Simulation summary

Formula, Space group, Case, Theory, Remark, Result
gas-phase dissociation ZnEtBr → ZnEt + Br, -, -, B2GP-PLYP-D3(BJ)//ωB97X-D3(BJ), not checked against measurements, bond dissociation energy at 0 K 4.04 eV
a-InGaZnO (In:Ga:Zn = 2:1:1), -, "O atom (neighbours Ga at 1.85 Å (which has 4 O), In at 2.10 Å (5 O), In at 2.17 Å (5 O); 2.63 Å from the defect) at an O vacancy holding one H (charge +1; as H on metal; the missing O was bonded to 2 In and 2 Zn; nearest metals Zn at 1.8 Å, Zn at 2.0 Å, In at 2.3 Å, In at 2.6 Å and Ga at 3.4 Å)", LAK on r2SCAN geometries, such values missed their lab check; a learned potential made the glass, quadrupole coupling C_Q of ¹⁷O 5.73 MHz; field-gradient asymmetry η 0.48
wz-Al0.67Sc0.33N with a cation-site Ga concentration of 8.33%, -, "(0001) film with εxx = εyy = +2% in the film plane, one Al28Sc16Ga4N48 SQS supercell, all dipoles reversed together via the layered hexagonal structure", r²SCAN, -, spontaneous polarization (half the charge switched along c) 98.3 μC/cm²
α-cristobalite SiO2(101) surface with 4.9 single silanol groups per nm², -, "C atom (in C7H12HfN; bonded to 3 H and N; C-N 1.45 Å) of the adsorbed product of the step O-Hf(C5H5)(NMe2)2* + H2 → O-HfH(C5H5)(NMe2)* + HNMe2 (earlier: HfCp(NMe2)3 binds at O-H and loses NMe2 as HNMe2), adsorption density 0.61 nm⁻²", r2SCAN on r2SCAN+rVV10 geometries, the product may have lower forms, "Bader charge of C (ground state) 0.36 e; Bader charge of C (with the core hole, counting its charge) -0.76 e; adsorbate's gain of Bader electrons with the core hole (which overstates the charge transfer) 0.09"
pristine W(110), -, "full inhibitor layer of tris(dimethylamino)(methyl)silane (bound by SiMe(NMe2)3 → SiC5H15N2* + C2H6N*), 1.3 molecules per nm² in a 1.48 nm² surface cell", r2SCAN+rVV10, this method missed its lab check on layers' densities and losses, mean reaction energy per molecule -3.28 eV; reaction energy of putting back the most weakly held molecule -2.68 eV
gaseous Ti(OOH)I3, -, -, ωB97X-D3(BJ), -, dipole moment 1.99 D
amorphous InGaZnO4 with a low mass density of 5.24 g cm⁻³, -, "Zn atom (bonded to 4 O at 1.93 to 2.04 Å), sample 4, generated by quenching, no defect introduced", LAK on r2SCAN geometries, such values missed their lab check; a learned potential made the glass, quadrupole coupling C_Q of ⁶⁷Zn 17.6 MHz
reaction Ti(NH3)CpCl3* → TiCpCl3* + NH3* on N/Ti-terminated TiN(100), -, -, r2SCAN+rVV10//rev-vdW-DF2, the same calculation in rev-vdW-DF2 missed its lab check, activation barrier from the adsorbed reactant 0.27 eV
amorphous organosilicate dielectric (SiCOH) averaging 0.33 methyl groups per silicon atom (simulated as Si30C10O55H30), -, "one H2 molecule, at rest in the lowest-energy site of one cell, centered 2.77 Å from the nearest atom of the pristine glass, shortest H–H contact 2.82 Å", r2SCAN+rVV10, the glass is a bond-switching model, Bader charge of the molecule 0.01 e; bond length in the molecule 0.746 Å; largest displacement of an atom of the glass 0.06 Å; strain energy of the glass 0.00 eV
the gas-phase dissociation GaMe2(OiPr) → GaMe2 + OiPr, -, -, B2GP-PLYP-D3(BJ)//ωB97X-D3(BJ), not checked against measurements, bond dissociation energy at 0 K 4.23 eV
Ta2N, P-31m, "tungsten diffusion via vacancies, Ta-site substitutional–vacancy pair, vacancy also on the Ta site", RPBE on r2SCAN geometries, not checked against measurements; activation energies built on it missed their lab check, migration barrier (within the (001) plane) 3.52 eV; upper bound on the migration barrier (in all three dimensions) 4.07 eV; top of the highest hop in which the guest moves (above the lowest guest-vacancy pair) 3.52 eV
gaseous LaCl2(PH3), -, name: dichloro(phosphine)lanthanum, ωB97M-V//ωB97X-D3(BJ), not checked against measurements; a ground state's spin is unsure, adiabatic electron affinity 0.89 eV
CHNH2 adsorbed on Cu(111), -, -, RPBE//rev-vdW-DF2, the same calculation in rev-vdW-DF2 missed its lab check, "formation energy (against CH4(g), NH3(g) and H2(g)) 2.74 eV"
NH3* + Br* → NH2* + HBr* on Mo(110), -, -, RPBE//rev-vdW-DF2, not checked against measurements, reaction energy (each species adsorbed separately) 1.83 eV
amorphous Si3N4 surface with 4.3 NH2 nm⁻² and 4.3 NH nm⁻², -, "reaction CHO2* + H2O → HCOOH + OH* at a full inhibitor layer of HCOOH (bound by HCOOH + NH2* → CHO2* + NH3; 4.3 per nm²), 1.16 nm² supercell, gas pressure 10 Pa", transition-state theory on ωB97M-V//r2SCAN+rVV10, r2SCAN+rVV10 missed its lab check on layers' densities and losses; its edge-sharing tetrahedra may be unusually reactive; one patch of a glass that a learned potential made; the loss may only thin the layer; the slab has a lower form, "log10 of the net rate per site in s⁻¹, ignoring competing reactions (150 °C) -4.4; log10 of the net rate per site in s⁻¹, ignoring competing reactions (250 °C) -3.6; log10 of the net rate per site in s⁻¹, ignoring competing reactions (350 °C) -3.0; log10 of the net rate per site in s⁻¹, ignoring competing reactions (450 °C) -2.6"
Ta_1 on Ti(0001), -, -, RPBE, the same calculation in r2SCAN+rVV10 missed its lab check on metal adatoms, adsorption energy from the free atom (negative if bound) -5.524 eV